First-principles data

Compound, System, Theory, Remark, "Electrostatic potential jump across the slab, top minus bottom vacuum [V]"
an α-In2Se3-type monolayer of GaInSe2Te (Se-Ga-Te-In-Se from the bottom), "the polar form is the one with its fourfold metal below, in the reversed form with its fourfold metal above, on the polar form's lattice", GGA-PBEsol, not checked against measurements, 0.918